Formula & Functional & Mn²⁺ emission energy (r2SCAN+U) [eV] \\
\hline
K-struvite (KMgPO4·6H2O) & r²SCAN+U, scaled to measurement & 1.73 \\